DFT results

HSE06 hybrid DFT gives the vacancy-Ge pair (V_C–Ge_Si) in 4H-silicon carbide (space group P6₃mc, no. 186) (4H polytype, charge +1, spin 1/2, on the hexagonal site of Si and the quasi-cubic site of C, about Cs symmetry, nucleus: C with 4 Si at 1.86 to 1.89 Å, 1.86 Å from the atom with the most spin, mean of 2 alike) an isotropic ¹³C hyperfine coupling a of 15.1 MHz, an axial ¹³C hyperfine coupling b (A∥ = a + 2b) of 2.52 MHz, a net spin on the atom (in its Voronoi cell) of 0.027 electrons, a net s spin on the atom (in its PAW sphere) of 0.002 electrons and a net p spin on the atom (in its PAW sphere) of 0.011 electrons.
r²SCAN on HSE06 geometries predicts that a C self-interstitial (Cᵢ) in cubic C (carbon) (space group Fd-3m, no. 227) (charge -1, spin 1/2, about C2v symmetry, nucleus: C with 4 C at 1.40 to 1.58 Å, 2.2 Å from the atom with the most spin, mean of 2 alike) (remark: in a test radical the isotropic part was over 25% off the all-electron value) has an isotropic ¹³C hyperfine coupling a of 71.5 MHz and an axial ¹³C hyperfine coupling b (A∥ = a + 2b) of 5.66 MHz.